α-cristobalite SiO2(101) surface with 4.9 single silanol groups per nm², intact adsorbed CoCp(CO)2, 0.61 nm⁻² coverage by r2SCAN on r2SCAN+rVV10 geometries => change in vacuum level on adsorption (after minus before) -0.57 eV
pristine β-Si3N4(0001), reacted SiH2Cl2 (split into ClH2Si (on N and Si) and Cl (on Si)), 0.67 nm⁻² coverage by r2SCAN on r2SCAN+rVV10 geometries (remark: the surface is metastable, as it has a lower form; other products may be lower) => change in vacuum level on adsorption (after minus before) -0.37 eV
Si(100)-(2×1) with two H atoms per dimer, one at each end, reacted trifluoroacetylacetone (enol) (turned into C5H6F3O2 (with H from the slab, on Si)), 0.85 nm⁻² coverage by r2SCAN on r2SCAN+rVV10 geometries (remark: other products may be lower) => change in vacuum level on adsorption (after minus before) 0.07 eV
hydroxylated α-Al2O3(0001), with 15.3 bridging OH per nm², intact adsorbed TiBr4, coverage 0.73 per nm² by r2SCAN on r2SCAN+rVV10 geometries => change in vacuum level on adsorption (after minus before) 1.89 eV
amorphous HfO2 with 6.7 OH groups/nm², intact adsorbed 1,2,4-triazole, 0.84 nm⁻² coverage by r2SCAN on r2SCAN+rVV10 geometries (remark: one small patch, and a learned potential made the glass) => change in vacuum level on adsorption (after minus before) -0.13 eV
bare amorphous InGaZnO4, intact adsorbed AlCl3, coverage 0.86 per nm² by r2SCAN on r2SCAN+rVV10 geometries (remark: one small patch, and a learned potential made the glass) => change in vacuum level on adsorption (after minus before) 0.39 eV
(NH2 + H)/AlN(10-10) (one Al-NH2 bond per top Al, one N-H bond per top N), adsorbed product of the step N-H* + SiMe3(NMe2) → N-SiMe3* + HNMe2, 1.08 nm⁻² coverage by r2SCAN on r2SCAN+rVV10 geometries (remark: the product may have lower forms) => change in vacuum level on adsorption (after minus before) 0.17 eV
(100)-oriented Si0.5Ge0.5 in the 2×1 dimer reconstruction with one chemisorbed H at every dimer atom, reacted InMe3 (split into CH3In (on Ge) and 2 × CH3 (on Si)), 0.82 nm⁻² coverage by r2SCAN on r2SCAN+rVV10 geometries (remark: one random arrangement of the alloy; other products may be lower) => change in vacuum level on adsorption (after minus before) -0.46 eV